Simulation summary

* pristine (0001) facet of β-phase Si3N4, C atom (in C2F2; bonded to F and C, and to N of the surface) of reacted hexafluorobutadiene (split into C2F3 (on N and Si), C2F2 (on N and Si) and F (on Si)), θ = 0.67 nm⁻²: HSE06 ΔSCF on r2SCAN+rVV10 geometries (remark: not checked against measurements; the surface is metastable, as it has a lower form; other products may be lower) C 1s binding energy shift relative to C bonded to 2 F and C in gas-phase C4F6 -2.90 eV
* bare Ru(0001), C atom (bonded to 2 H, N and C; one of 6 alike) of intact adsorbed Ta(NtBu)(NEt2)3, coverage 0.63 per nm²: RPBE ΔSCF on r2SCAN+rVV10 geometries (remark: not checked against measurements) core-level C 1s binding-energy shift (relative to C bonded to 2 H, N and C in gaseous Ta(NtBu)(NEt2)3, a mean over 6 such atoms, after adding the adsorbate-free surface's work function) -0.38 eV
* clean (110)-oriented GaAs surface, C atom (bonded to 3 H and N; one of 6 alike) of intact adsorbed SiH(NMe2)3, θ = 0.74 nm⁻²: HSE06 ΔSCF on r2SCAN+rVV10 geometries (remark: not checked against measurements) C 1s core-level shift relative to C bonded to 3 H and N in gas-phase SiH(NMe2)3 0.04 eV
* bare Si0.5Ge0.5(100), with buckled dimers (p(2×2)), C atom (bonded to H, 2 C and Hf; one of 5 alike) of intact adsorbed HfCp(NMe2)3, coverage 0.82 per nm²: PBEsol ΔSCF on r2SCAN+rVV10 geometries (remark: not checked against measurements; one random arrangement of the alloy; partly dissociated, with a bond stretched by over 18%; at best metastable, as a reacted form is lower) C 1s BE shift from gas-phase CpHf(NMe2)3 (reference atom: C bonded to H, 2 C and Hf) -0.17 eV
* α-cristobalite SiO2(101) with 4.9 single silanols per nm², C atom (in C13H17O4Zr; bonded to H, O and 2 C; one of 2 alike) of the adsorbed product of the step O-Zr(MeCp)2(OMe)* + O3 → O-Zr(MeCp)(OMe)(MeCpO3)* (earlier: Zr(MeCp)2Me(OMe) binds at O-H and loses Me as CH4), coverage 0.61 per nm²: PBEsol ΔSCF on r2SCAN+rVV10 geometries (remark: not checked against measurements; the product may have lower forms) core-level C 1s binding-energy shift (relative to C bonded to H, 2 C and Zr in gaseous Zr(MeCp)2Me(OMe), a mean over 4 such atoms) 2.35 eV
* 4H-carborundum (P63mc, #186), hydrogen interstitial next to beryllium on the silicon site (H_i–Be_Si), 4H polytype, charge -1, on the Si site with 4 C at 1.89 to 1.90 Å, atom: C with 1 Be at 1.79 Å and 3 Si at 1.85 Å, 1.8 Å from the defect: PBEsol ΔSCF on r2SCAN geometries (remark: such values missed their lab check) C 1s BE shift referenced to the same crystallographic site in the pristine host -1.09 eV, C 1s core-level shift with respect to the site-averaged pristine bulk value -1.06 eV
* clean C54 TiSi2(001) surface, C atom (bonded to H and 2 C; one of 5 alike) of intact adsorbed aniline, θ = 0.64 nm⁻²: r2SCAN ΔSCF on r2SCAN+rVV10 geometries (remark: not checked against measurements; the thin slab distorts; the surface is metastable, as it has a lower form; a bond of the surface opens) core-level C 1s binding-energy shift (relative to C bonded to H and 2 C in gaseous aniline, a mean over 5 such atoms, after adding the adsorbate-free surface's work function) -1.39 eV, initial-state part of the C 1s shift (relative to C bonded to H and 2 C in gaseous aniline, a mean over 5 such atoms, after adding the adsorbate-free surface's work function) 1.25 eV, final-state (screening) part of the C 1s shift (relative to C bonded to H and 2 C in gaseous aniline, a mean over 5 such atoms, after adding the adsorbate-free surface's work function) -2.64 eV
* 4H-SiC substrate with its polar faces covered by nitrided SiO2, C atom (bonded to 2 H at 1.09 Å and 2 Si at 1.93 to 1.97 Å; bonded to the added H; 1.3 Å into the amorphous SiO2 from the interface at the Si face (0001) of 4H-SiC) at interstitial H (charge 0; spin moment 1 μB; 1.5 Å into the amorphous SiO2 from the interface at the Si face (0001) of 4H-SiC) in a stack: HSE06 ΔSCF (remark: atoms' shifts narrowly missed their lab check; one small model of the interface; the mean of any spin-split line; includes a wider rearrangement of the stack; atoms move off their sites; includes this model's interface dipole) C 1s BE shift (reference: mean peak position inside defect-free 4H-SiC) 0.46 eV
* bare w-ZnO(10-10), C atom (in C2H5; bonded to 3 H and C) of the adsorbed product of the step ZnEt2 → ZnEt* + Et*, θ = 0.75 nm⁻²: r2SCAN ΔSCF on r2SCAN+rVV10 geometries (remark: not checked against measurements; the product may have lower forms) core-level C 1s binding-energy shift relative to C bonded to 3 H and C in gaseous ZnEt2 -1.01 eV, initial-state part of the C 1s shift (relative to C bonded to 3 H and C in gaseous ZnEt2) 0.46 eV, core-hole screening (final-state) term of the C 1s binding energy shift w.r.t. C with 3 H and one C neighbors in gas-phase DEZ -1.47 eV
* surface-hydroxylated (0001) α-Al2O3 (areal density of bridging OH = 15.3 nm⁻²), C atom (in C3NiO3; bonded to O and Ni; one of 3 alike) of the adsorbed product of the step Ni(CO)4 → Ni(CO)3* + CO, θ = 0.73 nm⁻²: PBEsol ΔSCF on r2SCAN+rVV10 geometries (remark: not checked against measurements; the product may have lower forms; less sure, as electrons probably drifted into a level that the hole pulls down) C 1s binding energy shift relative to C bonded to O and Ni in gas-phase Ni(CO)4 -2.23 eV
* bare Mo(110), C atom (bonded to 2 H, N and C; C-N 1.46 Å, C-C 1.53 Å; one of 2 alike) of intact adsorbed Hf(NEt2)4, coverage 0.65 per nm²: RPBE ΔSCF on r2SCAN+rVV10 geometries (remark: not checked against measurements; the hole is probably overscreened in this small cell; a charge-transfer final state, so the main line may lie higher) core-level C 1s binding-energy shift (relative to C bonded to 2 H, N and C in gaseous Hf(NEt2)4, a mean over 8 such atoms, after adding the adsorbate-free surface's work function) 0.03 eV
* clean (010)-oriented NiSi surface (Pnma convention, b shorter than a and c), C atom (bonded to 2 H and O, and to Si of the surface) of intact adsorbed HCHO, θ = 0.89 nm⁻²: r2SCAN ΔSCF on r2SCAN+rVV10 geometries (remark: not checked against measurements; the thin slab distorts; the surface is metastable, as it has a lower form) C 1s CLS (reference: C bonded to 2 H and O in HCHO gas, WF of the adsorbate-free surface added) -4.87 eV, initial-state part of the C 1s shift (relative to C bonded to 2 H and O in gaseous HCHO, after adding the adsorbate-free surface's work function) -0.95 eV, final-state (screening) part of the C 1s shift (relative to C bonded to 2 H and O in gaseous HCHO, after adding the adsorbate-free surface's work function) -3.92 eV
* TiN(111), with a full layer of NH in the places of the next N, C atom (in C4H10AlO; bonded to 3 H and C; one of 2 alike) of the adsorbed product of the step N-H* + AlMe2(OiPr) → N-AlMe(OiPr)* + CH4, coverage 1.08 per nm²: r2SCAN ΔSCF on r2SCAN+rVV10 geometries (remark: not checked against measurements; an idealized termination; the product may have lower forms; the hole is probably overscreened in this small cell) core-level C 1s binding-energy shift (relative to C bonded to 3 H and C in gaseous AlMe2(OiPr), after adding the adsorbate-free surface's work function) -1.84 eV, final-state (screening) part of the C 1s shift (relative to C bonded to 3 H and C in gaseous AlMe2(OiPr), after adding the adsorbate-free surface's work function) -1.05 eV
* bare (111)-oriented palladium surface, C atom (bonded to H and 2 C, and to Pd of the surface) of intact adsorbed Ru(EtCp)2, θ = 0.95 nm⁻²: PBEsol ΔSCF on r2SCAN+rVV10 geometries (remark: not checked against measurements; partly dissociated, with a bond stretched by over 18%) carbon 1s core-electron binding energy plus the adsorbate-free surface's work function, relative to C bonded to H, 2 C and Ru in gas-phase bis(ethylcyclopentadienyl)ruthenium(II) (1.43, 1.43 and 2.18 Å from its heavy neighbours) -0.65 eV
* clean bixbyite In2O3(111) surface, C atom (bonded to 3 H and Si; C-Si 1.88 Å) of intact adsorbed SiMe2(NMe2)2, θ = 0.56 nm⁻²: HSE06 ΔSCF on r2SCAN+rVV10 geometries (remark: not checked against measurements) ΔEb(C 1s) vs. C bound to 3 H and one Si in gaseous (CH3)2Si[N(CH3)2]2 0.60 eV
* bare (110)-oriented tungsten surface, C atom (bonded to H, 2 C and Mo; C-C 1.39 to 1.42 Å, C-Mo 2.42 Å; one of 5 alike) of intact adsorbed Mo(C6H6)2, θ = 0.88 nm⁻²: PBEsol ΔSCF on r2SCAN+rVV10 geometries (remark: not checked against measurements; partly dissociated, with a bond stretched by over 18%; a charge-transfer final state, so the main line may lie higher) core-level C 1s binding-energy shift (relative to C bonded to H, 2 C and Mo in gaseous Mo(C6H6)2, after adding the adsorbate-free surface's work function) -0.08 eV
* bare (0001)-oriented titanium surface, C atom (in C5HF4O2; bonded to H and 2 C, and to 2 Ti of the surface) of reacted hexafluoroacetylacetone (enol) (split into C5HF4O2 (on Ti), 2 × F (on Ti) and H (on Ti)), θ = 0.84 nm⁻²: r2SCAN ΔSCF on r2SCAN+rVV10 geometries (remark: not checked against measurements; other products may be lower) core-level C 1s binding-energy shift (relative to C bonded to H and 2 C in gaseous Hhfac, after adding the adsorbate-free surface's work function) -2.56 eV, initial-state part of the C 1s shift (relative to C bonded to H and 2 C in gaseous Hhfac, after adding the adsorbate-free surface's work function) 0.20 eV, final-state (screening) part of the C 1s shift (relative to C bonded to H and 2 C in gaseous Hhfac, after adding the adsorbate-free surface's work function) -2.76 eV
* TaN(100) (cubic, clean, distorted), C atom (bonded to 3 H and N; one of 8 alike) of intact adsorbed Hf(NMe2)4, θ = 0.65 nm⁻²: PBEsol ΔSCF on r2SCAN+rVV10 geometries (remark: not checked against measurements; the thin slab distorts; the surface is metastable, as it has a lower form; the slab is probably too thin, so it may be 0.4 eV off; the hole is probably overscreened in this small cell; a charge-transfer final state, so the main line may lie higher) core-level C 1s binding-energy shift (relative to C bonded to 3 H and N in gaseous Hf(NMe2)4, a mean over 8 such atoms, after adding the adsorbate-free surface's work function) -0.42 eV
* bare amorphous InGaZnO4, C atom (bonded to O and Co; C-O 1.14 Å, C-Co 1.76 Å; one of 5 alike) of intact adsorbed dicobalt hexacarbonyl tert-butylacetylene, coverage 0.86 per nm²: HSE06 ΔSCF on r2SCAN+rVV10 geometries (remark: not checked against measurements; one small patch, and a learned potential made the glass; less sure, as electrons probably drifted into a level that the hole pulls down) core-level C 1s binding-energy shift (relative to C bonded to O and Co in gaseous CCTBA, a mean over 6 such atoms) 0.13 eV
* pristine rutile TiO2(110), C atom (in C2H6In; bonded to 3 H and In; one of 2 alike) of the adsorbed product of the step InMe3 → InMe2* + Me*, θ = 0.87 nm⁻²: HSE06 ΔSCF on r2SCAN+rVV10 geometries (remark: not checked against measurements; the product may have lower forms) C 1s binding energy shift with respect to C bound to 3 H and one In in gaseous trimethylindium 0.24 eV
* hydroxylated hexagonal La2O3(0001), with 10.0 OH per nm², C atom (in C12H29N3Ta; bonded to N and 3 C) of the adsorbed product of the step O-H* + Ta(NtBu)(NEt2)3 → O-Ta(NtBu)(NEt2)2* + HNEt2, coverage 0.83 per nm²: PBEsol ΔSCF on r2SCAN+rVV10 geometries (remark: not checked against measurements; one of several forms of this termination; the surface is metastable, as it has a lower form; the product may have lower forms; a little less sure, as it converged slowly) core-level C 1s binding-energy shift (relative to C bonded to N and 3 C in gaseous Ta(NtBu)(NEt2)3) -1.45 eV
* bare (001) surface of monoclinic HfO2, C atom (bonded to 3 H and Si; one of 3 alike) of intact adsorbed SiMe3Cl, θ = 0.95 nm⁻²: PBEsol ΔSCF on r2SCAN+rVV10 geometries (remark: not checked against measurements; the surface is metastable, as it has a lower form; at best metastable, as a reacted form is lower; a bond of the surface opens) C 1s photoelectron line shift in binding energy, with C coordinated to 3 H and one Si in TMCS vapor set to zero 0.19 eV
* H-terminated Si(110) (one H per top-layer Si atom), C atom (in C5H3F6O2; bonded to H and 2 C) of reacted hexafluoroacetylacetone (enol) (turned into C5H3F6O2 (with H from the slab, on Si)), θ = 0.80 nm⁻²: HSE06 ΔSCF on r2SCAN+rVV10 geometries (remark: not checked against measurements; other products may be lower) ΔEB(C 1s) relative to C bound to H and 2 C in gaseous H(hfac) -2.15 eV
* bare Ge(100), with buckled dimers (p(2×2)), C atom (bonded to H and 2 C; one of 2 alike) of intact adsorbed thiophene, coverage 0.78 per nm²: HSE06 ΔSCF on r2SCAN+rVV10 geometries (remark: not checked against measurements; less sure, as electrons probably drifted into a level that the hole pulls down) core-level C 1s binding-energy shift (relative to C bonded to H and 2 C in gaseous thiophene) -1.51 eV